Simulation summary

compound, space group, case, method, remark, result, experiment
CrTeBr, R3m, -, rVV10, -, mh* (harmonic average over directions) 0.660 m₀; maximum atom-resolved spin moment 3.114 μ_B, -
Rb₃KIn₄Bi₄H₄, R3m, -, HSE06, -, theoretical minimum direct band gap 0.435 eV, -
VRe₈, I4/mmm, -, PBEsol+DMFT, -, maximum long-time d-shell magnetic moment in the paramagnetic phase 0.154 μ_B; max. d-shell μ_inst 1.739 μ_B; mass enhancement m*/m 1.030, -
C₁₆H₆S₆, C2/c, -, rVV10, -, conduction-band effective mass 2.82 m₀, -
La₂Au₆Al, P3̄m1, +0.8% strain applied along the [0001] axis, r2SCAN+rVV10+SOC, -, theoretical band gap Eg 0.0 eV, -
C₁₂H₁₂O₄, C2/m, under 1.5 GPa pressure, rVV10, -, theoretical band gap Eg 4.2 eV, -
LuRhH₆, R3̄m, -, HSE06, doubtful: it includes the strain energy of another functional's geometry, heat of formation -0.4 eV/atom, -
SrAgSb, P6̄m2, -, HSEsol, -, theoretical minimum direct band gap 0.719 eV, -
Ta₂MnRu, P4/mmm, -, LDA, -, net magnetization 0.0 μ_B/atom, -
CuGe, Immm, at the lattice parameters of CuSi, HSE06, -, D(E) averaged from about 0.2 eV below to about 0.2 eV above EF 0.238 states/eV per atom; Fermi-surface average of vF 9.670 10⁵ m/s, -
ZrAuIn, P4̄2m, -, optB86b-vdW, doubtful: it includes the strain energy of another functional's geometry, total energy with respect to the F4̄3m-ordered phase 237.0 meV/atom, -
Ni₂BiCuIn₈, P422, -, r2SCAN, -, D(E) averaged from about 0.4 eV below to about 0.4 eV above EF 0.432 states/eV per atom, -
NiIrGe2, P21/m, -, r2SCAN, -, volume 14 A^3/atom, -
Mg₅Ni₃O₈, R3̄m, parallel spin configuration, r2SCAN, -, net magnetization 0.4 μ_B/atom, -
RbPbBr₃, R3̄c, -, HSE06, -, volume 40 A^3/atom, -
Cu₂ZnGeSTe₃, Amm2, -, PBEsol, -, volume 24 A^3/atom, -
Li2PbGeS3Se, Cmm2, Cm order with 44% unlike pairs, PET-OMat-S (machine-learned potential), -, compression modulus 20 GPa, -
Co₅Ga₄Al, P4/mmm, -1.5% strain applied along the [110] axis, LDA, "doubtful: the average over energy may be far from the value at the Fermi level itself, and can even change the other way", D(E) averaged from about 0.2 eV below to about 0.2 eV above EF 0.622 states/eV per atom, -
MnRh₂Pt₆, C2/m, -, r2SCAN, not the ground state; doubtful, volume 15 A^3/atom, -
Sb₆SeS₅, P1, under 0.5 GPa pressure, LDA, -, D(E) averaged from about 0.4 eV below to about 0.4 eV above EF 0.143 states/eV per atom, -
Co₃PtNi₂, P2/m, +0.75% strain applied along the [010] axis, HSE06, -, D(E) averaged from about 0.2 eV below to about 0.2 eV above EF 0.289 states/eV per atom; spin polarization P close to the Fermi level -29.19 %; maximum atom-resolved spin moment 2.240 μ_B, -
CeGa, Pm3̄m, -, PBEsol+D3(BJ), -, D(E) averaged from about 0.2 eV below to about 0.2 eV above EF 3.336 states/eV per atom; Fermi-surface average of vF 1.110 10⁵ m/s; spin polarization P close to the Fermi level 69.25 %; maximum atom-resolved spin moment 0.547 μ_B; relative total energy (Cmcm phase taken as zero) -12.58 meV/atom, -
TiAu₂, I4/mmm, -, LDA, -, D(E) averaged from about 0.2 eV below to about 0.2 eV above EF 0.726 states/eV per atom; Fermi-surface average of vF 1.604 10⁵ m/s; maximum atom-resolved spin moment 0.000 μ_B, -
BaAuSn, P6₃/mmc, -, PBEsol, -, transverse acoustic velocity vT in polycrystalline form 1.404 km/s; Debye temperature (elastic) 149.9 K, -
Au₈Zn₂Al, C2/m, biaxially strained by -3% in the (100) plane, r2SCAN, -, cell length a 15.12 Å; unit cell dimension b 4.005 Å; c lattice constant 6.233 Å; density 15.72 g/cc; nearest-neighbor distance averaged over all atoms 2.654 Å; shortest center-to-vertex distance in the Al coordination polyhedron 2.623 Å, -
ZnGaAsS, R3m, -, r2SCAN, -, theoretical band gap Eg 1.5 eV, -
Y2Si2O7, Fd-3m, -0.5% uniaxial strain along [110], mTASK, doubtful, conduction-band effective mass 1.46 m₀, -
MgAu5Sn, P4/mmm, -, HSEsol, -, volume 19 A^3/atom, -
YFe₂, Fd3̄m, -, r2SCAN, -, D(E) averaged from about 0.2 eV below to about 0.2 eV above EF 1.052 states/eV per atom; spin polarization P close to the Fermi level -70.76 %; maximum atom-resolved spin moment 2.505 μ_B, "ordered moment 1.77 μB (cubic, for Fe, from net magnetization and neutron Y moment)"
VRuPdSi₃, Pmm2, at the lattice parameters of VRuCoSi₃, r2SCAN, -, D(E) averaged from about 0.2 eV below to about 0.2 eV above EF 0.416 states/eV per atom, -
Ca2Ga2O5, Ima2, -2.4% uniaxial strain along [010], HSE06, -, theoretical minimum direct band gap 4.105 eV; optical transition energy (median) 10.98 eV, -
ZrICl, C2/m, -, r2SCAN+D3(BJ), -, volume 27 A^3/atom, -